At the r2SCAN+rVV10 level, an m-ZrO2 (-101) slab in vacuum (P21/c, 8 cation layers) (5 H2O(ads) per side per cell, cell area 35 Å²) (remark: not checked against measurements) shows an average cation Bader charge in cation layer 1 from the surface (averaged over both surfaces) of 2.67 e, an average cation Bader charge in cation layer 2 from the surface (averaged over both surfaces) of 2.68 e, an average cation Bader charge in cation layer 3 from the surface (averaged over both surfaces) of 2.67 e and an average cation Bader charge in cation layer 4 from the surface (averaged over both surfaces) of 2.67 e.
At the r2SCAN+rVV10 level, a free-standing (110) film of 6 cation layers cut from tetragonal (P42/nmc) Hf0.5Zr0.5O2 (indexed on a 3.6 × 3.6 × 5.2 Å cell, Hf and Zr in alternate planes, with 4 H2O taken up on each face per 26 Å² cell) (remark: not checked against measurements) shows an average cation Bader charge in cation layer 1 from the surface (averaged over both surfaces) of 2.71 e, an average cation Bader charge in cation layer 2 from the surface (averaged over both surfaces) of 2.67 e and an average cation Bader charge in cation layer 3 from the surface (averaged over both surfaces) of 2.68 e.
At the r2SCAN+rVV10 level, a vacuum-separated HfO2 (111) slab containing 3 cation planes and constructed from the non-centrosymmetric orthorhombic structure (space group Pca2_1) (polar direction c, O → 2 F exchanges at a density of 4 per 45 Å² per surface, face signs follow the as-cut polarization) (remark: not checked against measurements; the film left that phase as it relaxed, and what it became depends on the search) shows an average Bader charge per cation in cation layer 1 from the P+ surface of 2.72 e, an average Bader charge per cation in cation layer 2 from the P+ surface of 2.66 e and an average Bader charge per cation in cation layer 3 from the P+ surface of 2.74 e.
According to r2SCAN+rVV10, the 6-cation-layer brookite TiO2(100) slab in vacuum (HF adsorbed on both surfaces at 3 per 28 Å² each, indexed to lattice parameters 9.2, 5.4 and 5.1 Å) (remark: not checked against measurements) has an average cation Bader charge in cation layer 1 from the surface (averaged over both surfaces) of 2.40 e, an average cation Bader charge in cation layer 2 from the surface (averaged over both surfaces) of 2.35 e and an average cation Bader charge in cation layer 3 from the surface (averaged over both surfaces) of 2.35 e.